Simulation summary

Compound  Symmetry  Theory  ΔEf [eV/atom]
LiRuCuSi  R-3m  r2SCAN  -0.32